Calculated properties

compound; space group; case; theory; volume per atom [A^3/atom]
ScGa3O6; Cm; +3% biaxial strain in the (001) plane; PET-OMAD-S (machine-learned potential); 10.9